Computed values

DFT (r2SCAN) gives BaZrWO6 [P-31c] an energy above the convex hull of 91 meV per atom, a cohesion energy of 6.71 eV/atom, a calculated density of 5.90 g/cm3 and a ΔHf (incl. SOC) of -3.068 eV/atom.

DFT (r2SCAN) gives C15 W2Zr an unscreened free-electron (Drude) plasma energy of 4.57 eV, a first (lowest) plasmon energy of 10.54 eV, a solar absorptance at zero transmittance of 41 %, a daylight transmittance of a 10 nm film of 12 % and a ⟨ε2^inter⟩ (800–2500 nm) of 28.

DFT (r2SCAN) predicts that AgBaCl4K [P21/m, No. 11] has a r2SCAN-calculated gap in the absence of spin-orbit effects of 3.80 eV.

DFT (r2SCAN) predicts that HfNb2Si2 [P4/mbm, No. 127] has a mean atomic volume of 16.4 Å³ per atom.